Simulation summary

Compound & Space group & System & Theory & Remark & Result \\
\hline
SnF4(001) & - & reaction Sn(CH3COO)2* + F* + CH3COOH(g) → Sn(CH3COO)3* + HF(g) at a top Sn atom (originally bonded to 6 F), 1.65 nm² cell & rev-vdW-DF2//r2SCAN+rVV10 & not checked against measurements & ΔE_rxn for the ligand-uptake step -0.04 eV \\
AlN(0001) with 3/4 ML of F (1 ML = one per top-layer Al atom) & - & surface F atom (bonded to Al, and to Zn of the adsorbate; 0.1 Å below the adsorbate-free surface's top heavy atom) beside intact adsorbed ZnEt2, surface coverage 1.00 nm⁻² & HSE06 ΔSCF on r2SCAN+rVV10 geometries & its lab check passed, but had no case like this; the slab has an unscreened polarization field; the slab's own field lowers the top's lines by roughly 0.55 eV against the substrate's; at best metastable, as a reacted form is lower; a bond of the surface opens & F 1s binding energy (referenced to the vacuum level of the adsorbate-free surface, calibrated to one measured line) 691.67 eV \\
non-crystalline In–Ga–Zn oxide with [In]:[Ga]:[Zn] = 1:2:1 & - & In atom (neighbours O at 2.14, 2.15, 2.19 and 2.25 Å; H at 1.76 Å; nearest metal Ga at 3.22 Å; 1.76 Å from the defect) at an O vacancy holding one H (charge -1; as H on metal; the missing O was bonded to 1 In, 1 Ga and 1 Zn; nearest metals Zn at 1.7 Å, Ga at 1.9 Å, In at 2.6 Å, Ga at 3.0 Å and Ga at 3.4 Å) & DFT (r2SCAN) & not checked against measurements; a learned potential made the glass; it may ionize in a larger cell; metals trap two of the electrons, and in HSE06 such forms are almost never as stable as charge +1; without the cell's charged background, about 0.2 eV higher per unit of positive charge; with the core hole its sign may differ & In 1s XPS binding energy shift (initial-state approximation) referenced to the mean of all In sites in the defect-free film 0.15 eV; initial-state ΔBE(In 1s) vs. the same atom without the defect -0.50 eV \\
CH₂CCHCCH on the Al/Cu-terminated η2-CuAl(001) surface, with a the longest and b the shortest cell axis & - & - & detailed balance with unit sticking on rev-vdW-DF2 & this method missed its lab check on binding energies & log10(k_d/s⁻¹) for desorption at 200 °C -12.5; log10(k_d/s⁻¹) for desorption at 300 °C -6.9; log10(k_d/s⁻¹) for desorption at 400 °C -2.9 \\
Br-covered Si(100)-p(2×1) with all dimers doubly occupied (one Br per dimer Si) & - & O atom (in Cl2MoO2; bonded to Mo, and to Si of the surface) of reacted MoO2Cl2 (turned into BrCl2MoO2 (with Br from the slab, on Si)), surface coverage 0.85 nm⁻² & r2SCAN+rVV10 & other products may be lower & d(O–Mo) 1.87 Å; O–Si bond length to the surface 1.65 Å; height above the topmost non-hydrogen atom of the adsorbate-free surface -0.5 Å \\
hydrogen interstitial defect in a-In-Ge-O, In/Ge = 5/1 & - & model 2 (155 atoms/cell), Fermi level at E_C, reservoir ½H₂ & DFT (r2SCAN) & a learned potential made the glass; not checked against measurements; corrected for the glass's own relaxation & formation energy of the energetically most favourable site, charge +1 -1.96 eV \\
surface Ni(PF₃)₄ splitting into Ni(PF₃)₃ and PF₃, all adsorbed, on Al/Ni-terminated NiAl(110) precovered with 2.4 CH₃ per nm² & - & surface cell area 1.64 nm² & harmonic transition-state theory on optB88-vdW//rev-vdW-DF2 & the same calculation in rev-vdW-DF2 missed its lab check on clean surfaces' barriers; may be too fast, as any rise to the separated fragments isn't counted & log10 k_f(200 °C) in s⁻¹ 1.6; log10 k_f(300 °C) in s⁻¹ 3.7; log10 k_f(400 °C) in s⁻¹ 5.2; log₁₀ of the reaction probability per gas-surface collision at 300 °C, without blocking by the layer -7.9 \\
HfZrO₄ (HZO) & Pc & Ta_{Hf}-V_{O} associate, +1 charge state, polar o-phase, Hf and Zr ordered on alternate (001) planes, O site with O–Hf = 2.13–2.25 Å (×2) and O–Zr = 2.13–2.26 Å (×2) & DFT (r2SCAN) & such values missed their lab check & oxygen 1s initial-state core-level shift (CLS) in binding energy with respect to the pristine crystal, for the one atom with the lower value among 2 inequivalent types 2.0 Å from the center of the defect 0.40 eV; initial-state O 1s core-level binding energy shift relative to the pristine crystal for an atom 2.0 Å from the defect center (higher value of 2 inequivalent site types at that distance) 0.56 eV; defect-induced change in the 1s binding energy of one oxygen atom 2.1 Å from the center of the defect (initial-state model, relative to the perfect crystal) 0.49 eV; oxygen 1s initial-state core-level shift (CLS) in binding energy with respect to the pristine crystal, for the one atom with the lower value among 2 inequivalent types 2.7 Å from the center of the defect 0.33 eV; initial-state O 1s core-level binding energy shift relative to the pristine crystal for an atom 2.7 Å from the defect center (higher value of 2 inequivalent site types at that distance) 0.61 eV; defect-induced change in the 1s binding energy of one oxygen atom 2.9 Å from the center of the defect (initial-state model, relative to the perfect crystal) 0.23 eV \\